Formula & Symmetry & Case & Functional & Remark & Result \\
\hline
alpha-quartz SiO$_{2}$ & P3$_{2}$21 & C$_{O}$-F$_{i}$ associate, charge +1 & r2SCAN & such values missed their lab check & initial-state ΔE$_{B}$(O 1s), defective minus perfect crystal, for a single atom 3.1 Å from the defect centre (highest signed value of 3 site types there) 1.37 eV; ΔE$_{B}$(O 1s) w.r.t. perfect bulk (initial-state approx., 1 atom, 3.2 Å from defect center) 1.39 eV; ΔE$_{B}$(O 1s) w.r.t. perfect bulk (initial-state approx., 1 atom, 3.4 Å from defect center) 1.27 eV \\
gas-phase dissociation WOCl4(NHMe2)⁺ (in loosely held pieces) → WOCl4⁺ + HNMe2 & - & - & ωB97M-V//ωB97X-D3(BJ) & not checked against measurements & dissociation energy D_0 2.68 eV \\